DFT results

- Ca₂CoNiN₂ (space group Pmmm), neutral V_N (next to 2 Ni), periodic cell with 24 atoms: r2SCAN meta-GGA (remark: doubtful: the cells may be in different spin or electronic states, so their differences needn't come from the stated change) density of states within about 0.4 eV of the Fermi energy 0.496 states/eV per atom